transition-state theory on ωB97M-V//r2SCAN+rVV10 run on amorphous SiO2 with 4.1 OH per nm², reaction [C4H9O3P]H* + Hf(MeCp)2Me(OMe) → [C4H9O3P]Hf(MeCp)2(OMe)* + CH4 (Hf(MeCp)2Me(OMe) = methoxo(methyl)bis(methylcyclopentadienyl)hafnium) at a full inhibitor layer of butylphosphonic acid (bound by BuPO3H2 + OH* → PC4H10O3* + H2O; 3.4 per nm²), 1.45 nm² cell, gas at 10 Pa (remark: not checked against measurements; a spectator ligand has slipped on or left its metal; one patch of a glass that a learned potential made; the separated products may be too high; the slab has a lower form; with estimated vibrations) finished: log10 of the rate constant of desorption of the gaseous product in s⁻¹ (250 °C) = 5.6